{"compound": "BeMg2Si3P6", "space_group": "I-42d", "system": "temperature: 300, mass of: Be, mass: 24.3", "method": "Boltzmann equation in r2SCAN, with Be's mass set to 24.3", "share of κ_lat due to interband phonon tunnelling at room temperature (r2SCAN, Boltzmann equation, mass substitution on one element) [%]": 2.85, "r2SCAN BTE 4ph share of heat-carrying phonon scattering at room temperature with mass substitution on one element [%]": 5.7, "phonon mean free path at 50% cumulative lattice thermal conductivity at room temperature (BTE, r2SCAN, one element's mass changed) [nm]": 151.8, "lattice thermal conductivity along the a axis at room temperature from the Boltzmann transport equation in r2SCAN with the atomic mass of one element changed [W/(m K)]": 19.00, "κ_L along b at room temperature (r2SCAN, phonon BTE, modified mass for one element) [W/(m K)]": 19.00, "phonon thermal conductivity in the c direction at room temperature from the BTE with r2SCAN force constants and one element assigned a different mass [W/(m K)]": 16.86}
{"compound": "spinel MgRh2O4", "space_group": "Fd-3m", "system": "temperature: 300, mass of: Rh, mass: 58.9", "method": "Boltzmann equation in r2SCAN, with Rh's mass set to 58.9", "share of κ_lat due to interband phonon tunnelling at room temperature (r2SCAN, Boltzmann equation, mass substitution on one element) [%]": 1.24, "r2SCAN BTE 4ph share of heat-carrying phonon scattering at room temperature with mass substitution on one element [%]": 2.8, "phonon mean free path at 50% cumulative lattice thermal conductivity at room temperature (BTE, r2SCAN, one element's mass changed) [nm]": 148.1, "lattice thermal conductivity along the a axis at room temperature from the Boltzmann transport equation in r2SCAN with the atomic mass of one element changed [W/(m K)]": 58.93, "κ_L along b at room temperature (r2SCAN, phonon BTE, modified mass for one element) [W/(m K)]": 58.93, "phonon thermal conductivity in the c direction at room temperature from the BTE with r2SCAN force constants and one element assigned a different mass [W/(m K)]": 58.93}
{"compound": "Sc3In5O12", "space_group": "R-3", "system": "temperature: 300, mass of: Sc, mass: 114.8", "method": "Boltzmann equation in r2SCAN, with Sc's mass set to 114.8", "share of κ_lat due to interband phonon tunnelling at room temperature (r2SCAN, Boltzmann equation, mass substitution on one element) [%]": 9.36, "r2SCAN BTE 4ph share of heat-carrying phonon scattering at room temperature with mass substitution on one element [%]": 3.0, "phonon mean free path at 50% cumulative lattice thermal conductivity at room temperature (BTE, r2SCAN, one element's mass changed) [nm]": 118.1, "lattice thermal conductivity along the a axis at room temperature from the Boltzmann transport equation in r2SCAN with the atomic mass of one element changed [W/(m K)]": 11.10, "κ_L along b at room temperature (r2SCAN, phonon BTE, modified mass for one element) [W/(m K)]": 11.10, "phonon thermal conductivity in the c direction at room temperature from the BTE with r2SCAN force constants and one element assigned a different mass [W/(m K)]": 11.40}
{"compound": "beryllium arsenide", "space_group": "P4_2/nmc", "system": "temperature: 300, mass of: Be, mass: 24.3", "method": "Boltzmann equation in r2SCAN, with Be's mass set to 24.3", "share of κ_lat due to interband phonon tunnelling at room temperature (r2SCAN, Boltzmann equation, mass substitution on one element) [%]": 9.49, "r2SCAN BTE 4ph share of heat-carrying phonon scattering at room temperature with mass substitution on one element [%]": 12.4, "phonon mean free path at 50% cumulative lattice thermal conductivity at room temperature (BTE, r2SCAN, one element's mass changed) [nm]": 21.1, "lattice thermal conductivity along the a axis at room temperature from the Boltzmann transport equation in r2SCAN with the atomic mass of one element changed [W/(m K)]": 8.23, "κ_L along b at room temperature (r2SCAN, phonon BTE, modified mass for one element) [W/(m K)]": 8.23, "phonon thermal conductivity in the c direction at room temperature from the BTE with r2SCAN force constants and one element assigned a different mass [W/(m K)]": 5.32}